{"formula": "Lu2SiO5", "sg": "C2/c", "xc": "hybrid DFT (HSE06)", "computed bandgap energy [eV]": 6.43, "experiment": "Lu2SiO5 (monoclinic C2/c): optical gap 6.19 eV (single crystal, 298 K, Ce-doped, (31-1) plate, linear extrapolation of absorption edge, optical transmission)"}
{"formula": "2H-VTe2", "sg": "P63/mmc", "xc": "DFT (LDA)", "magnetic moment per atom [μB/atom]": 0.20}